DFT results

At the GGA-PBEsol level, V<sub>2</sub>ZnMg<sub>2</sub>O<sub>8</sub> [C2/m, No. 12] shows a volume of 11.0 Å³ per atom.
According to MS-B86bl, the (10-10) surface plane of AuAg<sub>3</sub>Se<sub>2</sub> [R32, No. 155] (4.2-Å-thick slab) (remark: doubtful: it includes the strain energy of another functional's geometry) has a surface energy of 0.05 J/m².